{"compound": "CuAlI4", "system": "two-dimensional crystal, +0.5% biaxial strain in its plane", "method": "DFT-PBE", "mean distance to the nearest neighbour [Å]": 2.785, "height between the outermost atoms [Å]": 3.326, "shortest distance from Al to its first shell of neighbours [Å]": 2.728, "longest distance from Al to its first shell of neighbours [Å]": 2.845}
{"compound": "SnSiO4", "space_group": "P2", "system": "+1.2% biaxial strain in the (100) plane", "method": "DFT-PBEsol", "hole mass (harmonic mean over directions) [m_e]": 4.827, "energy relative to the unstrained cell [meV/atom]": 0.340, "mean in-plane stress, positive in tension [GPa]": 0.613}
{"compound": "zirconium titanate", "space_group": "P2/c", "system": "+1% biaxial strain in the (010) plane", "method": "MACE-MPA-0 (machine-learned potential)", "energy relative to the unstrained cell [meV/atom]": 1.645, "mean in-plane stress, positive in tension [GPa]": 1.967}
{"compound": "HfTiIr2Si4", "space_group": "Pm", "method": "PET-MAD-S 1.6 (machine-learned potential)", "bulk modulus [GPa]": 127}
{"compound": "Mo2S3Se", "space_group": "P3m1", "method": "PBE+D3(BJ)", "remark": "without LO-TO splitting", "highest zone-center phonon frequency [cm-1]": 462}
{"compound": "PtNiAl3", "space_group": "P3m1", "method": "PET-OMat-S (machine-learned potential)", "formation energy [eV/atom]": -0.8}
{"compound": "Dy2IrNi", "space_group": "Fm-3m", "system": "+1.5% uniaxial strain along [001], other dimensions held", "method": "DFT-PBEsol", "net magnetic moment [μB/atom]": 2.4}
{"compound": "BiSbS3", "system": "two-dimensional crystal", "method": "HSE06@PBE", "electron affinity [eV]": 5.1}
{"compound": "MnCo", "space_group": "P-6m2", "method": "DFT-PBEsol", "density [g/cm³]": 9.429, "mean distance to the nearest neighbour [Å]": 2.404, "lattice constant a [Å]": 2.437, "lattice constant c [Å]": 3.899, "mean distance from the Mn site to its 6 nearest neighbours [Å]": 2.404}
{"compound": "Hg4SSe2Te", "space_group": "P3m1", "method": "Stillinger-Weber (force field)", "bulk modulus [GPa]": 51}
{"compound": "TiSiC2", "space_group": "P3m1", "method": "DFT-PBE", "lowest optical phonon at the zone centre (negative if imaginary) [cm⁻¹]": 196.9}
{"compound": "SrCaO2", "space_group": "R-3m", "method": "rigid-ion Morse (force field)", "elastic constant C44 [GPa]": 70.92, "Poisson's ratio (Hill average)": 0.269, "longitudinal speed of sound in a polycrystal [km/s]": 6.142, "transverse speed of sound in a polycrystal [km/s]": 3.453, "elastic Debye temperature [K]": 461.7}
{"compound": "GaAlSe3", "space_group": "R-3", "method": "DFT-PBEsol", "shear modulus (Hill average) [GPa]": 26.34, "Young's modulus (Hill average) [GPa]": 70.86, "elastic constant C11 [GPa]": 128.5, "elastic constant C12 [GPa]": 62.72, "elastic constant C13 [GPa]": 44.10, "elastic constant C33 [GPa]": 129.4}
{"compound": "CsKSnCl6", "space_group": "P4_2/mmc", "method": "DFT-PBEsol", "formation energy [eV/atom]": -1.6}
{"compound": "Tl2ZnBr4", "space_group": "P2_1", "method": "DFT-PBE", "lattice constant a [Å]": 7.511, "lattice constant b [Å]": 7.732, "lattice constant c [Å]": 9.255, "density [g/cm³]": 5.167, "mean distance to the nearest neighbour [Å]": 2.693, "β of the conventional cell [°]": 108.4}
{"compound": "Pt3Au", "space_group": "Pm-3m", "method": "DFT (LDA)", "formation energy [eV/atom]": 0.1}